DFT results

[rigid-ion Morse (force field)] BaCaTi2O6 [P4/mmm], -0.8% uniaxial strain along [110]: volume = 12.1 Å³ per atom